First-principles data

At the DFT (r2SCAN) level, monoclinic Sn3Ge2 [C2] shows a DOS within ~0.4 eV of EF of 0.078 states/eV per atom.